Computed values

Ti2Cr2AlGa11 (Fmm2) by r²SCAN (remark: doubtful: it includes the strain energy of another functional's geometry) → mixing energy relative to TiCrAl$_{6}$ and TiCrGa$_{6}$ in the P4/mmm structure -5.391 meV per atom